Computed values

With DFT-LDA, we obtain for neutral Ge on the Si site in Ge3Si (P21/m) (Ge-rich case, periodic cell with 32 atoms) (remark: doubtful: it includes the strain energy of another functional's geometry) a formation enthalpy of 0.1 eV.
Calculations on Sr2Zn3Al (P-6m2) with BLYP (remark: doubtful: it includes the strain energy of another functional's geometry) yield a heat of formation of -0.4 eV per atom.
Calculations on Se replacing N (6-fold site) in CaTiN2 (Pmmn) (substituted fraction x = 1/16) with PET-OMat-S+D3(BJ) (machine-learned potential) yield a substitution energy of 0.3 eV.
With DFT (PBEsol), we obtain for Co6NiPd (Pmm2) a mean atomic volume of 11 Å3/atom.